Computed values

Within HSE06, Fr2Ga2P2O in C2/m is found to have a V/N of 26.2 Å^3/atom.